First-principles data

formula; system; method; remark; result
a-In–Ga–Zn–O with cation ratio In:Ga:Zn = 2:3:1; "O atom (neighbours Ga at 1.82 Å (which has 3 O), Zn at 1.97 Å (4 O), In at 2.26 Å (6 O); 1.74 Å from the defect) at an O vacancy (charge 0; the missing O was bonded to 1 In, 1 Ga and 1 Zn; nearest metals Ga at 1.4 Å, Zn at 2.0 Å, In at 2.0 Å, In at 3.3 Å and Zn at 3.4 Å), spectral broadening 1 eV, measured ZnO peak used as the energy calibration standard"; r²SCAN with half a core hole; "not checked against measurements; a learned potential made the glass"; "peak cross-section of the O K-edge absorption (1st of 5 peaks) 0.88 Mb; peak cross-section of the O K-edge absorption (2nd of 5 peaks) 0.86 Mb; peak cross-section of the O K-edge absorption (3rd of 5 peaks) 0.94 Mb; peak cross-section of the O K-edge absorption (4th of 5 peaks) 0.74 Mb; peak cross-section of the O K-edge absorption (5th of 5 peaks) 0.47 Mb"
a-In–Ga–Zn–O with cation ratio In:Ga:Zn = 5:1:3; O atom (neighbours Zn at 2.01 Å (which has 5 O), In at 2.10 Å (6 O), In at 2.10 Å (5 O), In at 2.27 Å (6 O)), defect-free, melt-quenched sample 6, broadened by 1 eV, energy scale aligned to the experimental peak of ZnO; LAK with a full core hole on r²SCAN geometries; "not checked against measurements; a learned potential made the glass"; "peak cross-section of the O K-edge absorption (1st of 4 peaks) 0.72 Mb; peak cross-section of the O K-edge absorption (2nd of 4 peaks) 0.92 Mb; peak cross-section of the O K-edge absorption (3rd of 4 peaks) 0.71 Mb; peak cross-section of the O K-edge absorption (4th of 4 peaks) 0.50 Mb"
a-In–Ga–Zn–O with cation ratio In:Ga:Zn = 4:2:3; O atom (neighbours Zn at 1.95 Å (which has 4 O), Zn at 2.04 Å (4 O), In at 2.13 Å (6 O), In at 2.32 Å (6 O)), defect-free, melt-quenched sample 5, broadened by 1 eV, energy scale aligned to the experimental peak of ZnO; r²SCAN with a full core hole; "not checked against measurements; a learned potential made the glass"; "peak cross-section of the O K-edge absorption (1st of 2 peaks) 1.13 Mb; peak cross-section of the O K-edge absorption (2nd of 2 peaks) 0.61 Mb"
amorphous InGaZnO4 of low density (5.24 g/cm³); "O atom (neighbours Ga at 1.90 Å (which has 4 O), Ga at 1.93 Å (5 O), In at 2.06 Å (4 O); 2.32 Å from the defect) at an O vacancy (charge +2; the missing O was bonded to 1 In, 1 Ga and 1 Zn; nearest metals Ga at 2.1 Å, In at 2.4 Å, Zn at 2.4 Å, Zn at 2.8 Å and In at 3.2 Å), 1 eV broadening, energy scale calibrated to ZnO's measured peak"; LAK with a full core hole on r²SCAN geometries; "not checked against measurements; a learned potential made the glass"; peak cross-section of the O K-edge absorption (the only peak) 1.07 Mb
amorphous indium-zinc oxide (2:1 In:Zn); "O atom (neighbours Zn at 1.96 Å (which has 4 O), In at 2.18 Å (5 O), In at 2.19 Å (6 O), In at 2.20 Å (5 O); 2.42 Å from the defect) at an O vacancy (charge +2; the missing O was bonded to 2 In and 2 Zn; nearest metals Zn at 2.1 Å, In at 2.4 Å, Zn at 2.5 Å, In at 2.7 Å and In at 3.2 Å), spectral broadening 1 eV, measured ZnO peak used as the energy calibration standard"; r²SCAN with a full core hole; "not checked against measurements; a learned potential made the glass"; "peak cross-section of the O K-edge absorption (1st of 3 peaks) 0.84 Mb; peak cross-section of the O K-edge absorption (2nd of 3 peaks) 0.80 Mb; peak cross-section of the O K-edge absorption (3rd of 3 peaks) 0.87 Mb"
amorphous In-Ga-Zn oxide (In:Ga:Zn = 1:2:1); O atom (neighbours Ga at 1.84 Å (which has 5 O), Ga at 1.86 Å (5 O), Zn at 2.08 Å (5 O), Zn at 2.09 Å (4 O)), defect-free, quenched sample 5, 1 eV broadening, energy scale calibrated to ZnO's measured peak; r²SCAN with a full core hole; "not checked against measurements; a learned potential made the glass"; "peak cross-section of the O K-edge absorption (1st of 2 peaks) 0.92 Mb; peak cross-section of the O K-edge absorption (2nd of 2 peaks) 1.03 Mb"
amorphous In-Zn oxide (In:Zn = 5:1); "O atom (of a hydroxyl; neighbours In at 2.18 Å (which has 6 O), In at 2.29 Å (6 O), In at 2.56 Å (6 O); H at 0.975 Å; 0.97 Å from the defect) at interstitial H (charge +1; as a hydroxyl; nearest metals Zn at 2.5 Å, In at 2.6 Å, In at 2.7 Å, In at 2.9 Å and In at 3.1 Å), 1 eV broadening, energy scale calibrated to ZnO's measured peak"; r²SCAN with a full core hole; "not checked against measurements; a learned potential made the glass"; "peak cross-section of the O K-edge absorption (1st of 3 peaks) 0.96 Mb; peak cross-section of the O K-edge absorption (2nd of 3 peaks) 1.42 Mb; peak cross-section of the O K-edge absorption (3rd of 3 peaks) 0.49 Mb"
a-In–Ga–Zn–O with cation ratio In:Ga:Zn = 1:4:1; O atom (neighbours Ga at 1.83 Å (which has 4 O), Ga at 1.92 Å (4 O), Ga at 2.15 Å (5 O)), defect-free, melt-quenched sample 2, broadened by 1 eV, energy scale aligned to the experimental peak of ZnO; r²SCAN with half a core hole; "not checked against measurements; a learned potential made the glass"; "peak cross-section of the O K-edge absorption (1st of 3 peaks) 0.99 Mb; peak cross-section of the O K-edge absorption (2nd of 3 peaks) 1.29 Mb; peak cross-section of the O K-edge absorption (3rd of 3 peaks) 0.84 Mb"
amorphous In-Zn oxide (In:Zn = 1:2); "O atom (neighbours Zn at 1.84 Å (which has 3 O), Zn at 1.89 Å (4 O), In at 2.02 Å (5 O); 3.56 Å from the defect) at an O vacancy (charge 0; the missing O was bonded to 1 In and 3 Zn; nearest metals Zn at 1.7 Å, In at 2.4 Å, Zn at 2.4 Å, Zn at 2.7 Å and Zn at 3.0 Å), 1 eV broadening, energy scale calibrated to ZnO's measured peak"; r²SCAN with a full core hole; "not checked against measurements; a learned potential made the glass"; "peak cross-section of the O K-edge absorption (1st of 3 peaks) 0.68 Mb; peak cross-section of the O K-edge absorption (2nd of 3 peaks) 1.06 Mb; peak cross-section of the O K-edge absorption (3rd of 3 peaks) 0.54 Mb"
a-In–Ga–Zn–O with cation ratio In:Ga:Zn = 2:1:3; O atom (neighbours Zn at 1.95 Å (which has 4 O), Zn at 1.96 Å (4 O), Zn at 1.96 Å (4 O), In at 2.39 Å (6 O)), defect-free, melt-quenched sample 3, broadened by 1 eV, energy scale aligned to the experimental peak of ZnO; r²SCAN with half a core hole; "not checked against measurements; a learned potential made the glass"; "peak cross-section of the O K-edge absorption (1st of 3 peaks) 0.99 Mb; peak cross-section of the O K-edge absorption (2nd of 3 peaks) 1.03 Mb; peak cross-section of the O K-edge absorption (3rd of 3 peaks) 0.47 Mb"
amorphous gallium-zinc oxide (2:1 Ga:Zn); O atom (neighbours Ga at 1.83 Å (which has 4 O), Ga at 1.84 Å (5 O), Zn at 2.02 Å (4 O)), defect-free, melt-quenched sample 4, broadened by 1 eV, energy scale aligned to the experimental peak of ZnO; r²SCAN with a full core hole; "not checked against measurements; a learned potential made the glass"; "peak cross-section of the O K-edge absorption (1st of 2 peaks) 1.17 Mb; peak cross-section of the O K-edge absorption (2nd of 2 peaks) 1.10 Mb"
amorphous gallium-zinc oxide (1:1 Ga:Zn); O atom (neighbours Ga at 1.81 Å (which has 5 O), Ga at 1.84 Å (4 O), Zn at 2.06 Å (4 O)), defect-free, melt-quenched sample 3, broadened by 1 eV, energy scale aligned to the experimental peak of ZnO; r²SCAN with a full core hole; "not checked against measurements; a learned potential made the glass"; "peak cross-section of the O K-edge absorption (1st of 3 peaks) 0.92 Mb; peak cross-section of the O K-edge absorption (2nd of 3 peaks) 1.27 Mb; peak cross-section of the O K-edge absorption (3rd of 3 peaks) 0.43 Mb"